revTPSS predicts that tetragonal Ru8Ge2BP [#107] (remark: doubtful: it includes the strain energy of another functional's geometry) has an energy of mixing from Ru4GeP and Ru4GeB in the P4mm structure of 7.713 meV/atom.